[r2SCAN+rVV10 with HSE06 band edges] film of Mo₃Si(100) on AlF₃(011̄2) (remark: this method failed a lab check: a barrier's change between two metals on one substrate): φBn = 2.08 eV, φBp = 8.66 eV
[r2SCAN with HSE06 band edges] ScRe₂/AlGaN₂(0001̄) interface (remark: this method failed its lab check): φBn = 0.36 eV, φBp = 3.82 eV
[r2SCAN+rVV10 with HSE06 band edges] Cu(111)/BaWO₄(001) interface: φBn = 2.09 eV
[r2SCAN+rVV10 with HSE06 band edges] Bi(0001)/MgWO₄(1̄11) interface: φBn = 0.44 eV
[HSE06 hybrid DFT] substitutional Ga on the Si site at the C54-TiSi₂(111)/Si(001) interface, 1.12×10¹⁴ per cm² (remark: an idealized interface; the same calculation in r2SCAN failed its lab check): n-type Schottky barrier height = 0.50 eV, hole barrier height = 0.65 eV
[r2SCAN with hybrid band edges] GaN–a-Sc₀.₈Ba₀.₂O₁.₄ interface (remark: a learned potential made the glass; this method failed a lab check: barrier for electrons): conduction band offset Ec(Sc₀.₈Ba₀.₂O₁.₄) − Ec(GaN) = 1.81 eV
[r2SCAN meta-GGA] Si(001)/NiSi(001) heterointerface with Se atoms occupying Si sites, 1.12×10¹⁴ per cm² (remark: a nearly equal site gives another shift; an idealized interface; this method failed its lab check): n-type Schottky barrier height = 0.54 eV, hole barrier height = 0.24 eV
[r2SCAN+rVV10 with HSE06 band edges] film of NbIr₃(100) on Ba₂SnO₄(001) (remark: this method failed a lab check: a barrier's change between two metals on one substrate): φBn = 0.29 eV, φBp = 4.13 eV
[r2SCAN with HSE06 band edges] LaCo5 on α-Ga2O3(0001) (remark: this method failed its lab check): φBn = 0.78 eV, φBp = 3.84 eV
[HSE06 hybrid DFT] Si(001)/NiSi₂(001) heterointerface with Ge atoms occupying Si sites, 1.69×10¹⁴ per cm² (remark: an idealized interface; the same calculation in r2SCAN failed its lab check): n-type Schottky barrier height = 0.32 eV, hole barrier height = 0.83 eV
[r2SCAN with hybrid band edges] InP–a-Al₀.₈Sr₀.₂O₁.₀₂N₀.₂₅ interface (remark: a learned potential made the glass; this method failed its lab check): conduction band offset Ec(Al₀.₈Sr₀.₂O₁.₀₂N₀.₂₅) − Ec(InP) = 2.385 eV, valence band offset Ev(InP) − Ev(Al₀.₈Sr₀.₂O₁.₀₂N₀.₂₅) = 1.777 eV
[r2SCAN with HSE06 band edges] MoNi₄/InAs(110) interface (remark: this method failed its lab check): φBn = -0.47 eV, φBp = 0.72 eV
[r2SCAN with HSE06 band edges] Lu3Si5 on InP(110) (remark: this method failed a lab check: a barrier's change between two contacts on one III–V crystal; this method failed a lab check: a barrier's change between two nitrides or other such compounds on Si or Ge): φBn = 0.01 eV, φBp = 1.33 eV
[r2SCAN with HSE06 band edges] FeGe/In₂AsP(001) interface (remark: this method failed a lab check: a barrier's change between two contacts on one III–V crystal; this method failed a lab check: a barrier's change between two nitrides or other such compounds on Si or Ge): φBn = 0.13 eV, φBp = 0.62 eV
[r2SCAN+rVV10 with HSE06 band edges] film of TbHg(110) on Cu₂ZnSnS₄(100) (remark: this method failed a lab check: a barrier's change between two metals on one substrate; 4f levels left out): φBn = 0.32 eV, φBp = 1.01 eV
[r2SCAN+rVV10 with HSE06 band edges] film of LaCuO₃(011̄2) on ilmenite-type CaSnO₃(101̄4) (remark: this method failed a lab check: a barrier's change between two metals on one substrate): φBn = 2.35 eV, φBp = 2.45 eV
[r2SCAN with HSE06 band edges] WRh₃/6H-SiC(0001̄) interface (remark: this method failed its lab check): φBn = 2.03 eV, φBp = 0.88 eV
[r2SCAN with HSE06 band edges] ScGe on InGaP2(110) (remark: this method failed its lab check): φBn = 0.77 eV, φBp = 0.97 eV
[r2SCAN+rVV10 with HSE06 band edges] Pt(111)/BiOCl(001) interface: φBn = 0.58 eV
[r2SCAN with hybrid band edges] 4H-SiC–a-Ba₀.₇Al₀.₃O₁.₁₅ interface (remark: a learned potential made the glass; this method failed a lab check: barrier for electrons): conduction band offset Ec(Ba₀.₇Al₀.₃O₁.₁₅) − Ec(4H-SiC) = 0.167 eV
[r2SCAN+rVV10 with HSE06 band edges] film of HoTl(111) on Ge(111) (remark: this method failed a lab check: a barrier's change between two metals on one substrate; 4f levels left out): φBn = 0.45 eV, φBp = 0.22 eV
[r2SCAN with HSE06 band edges] Zr2Ga on InGaP2(001) (remark: this method failed its lab check): φBn = 0.72 eV, φBp = 1.01 eV
[r2SCAN with HSE06 band edges] AuCu₃/O-terminated diamond(001) interface (remark: this method failed its lab check): φBn = 3.08 eV, φBp = 2.22 eV
[r2SCAN+rVV10 with HSE06 band edges] film of Cu₃Al(100) on ZnCO₃(101̄4) (remark: this method failed a lab check: a barrier's change between two metals on one substrate): φBn = 2.56 eV, φBp = 3.28 eV